DFT results

Within PET-OMAD-S (machine-learned potential), SiGe (space group I212121, no. 24) is found to have a ΘD (elastic) of 404.4 K.
Within r²SCAN, Al5As4Sb (space group I-4m2, no. 119) is found to have a ΘD (elastic) of 378.5 K.